Computed values

According to PET-OMAD-S (machine-learned potential), ordered SnS1.5Te0.5 in No. 46 has an atomic volume of 25 Å^3/atom.